DFT results

Ge5Si3 (space group Cm), Sb substituting for Si (site 3 of 3), 1 in 12 by PBEsol -> lattice constant a 13.14 Å, lattice constant b 3.981 Å, lattice constant c 6.892 Å, mean distance from the doped site to its 4 nearest neighbours 2.635 Å, change in volume per atom 1.761 %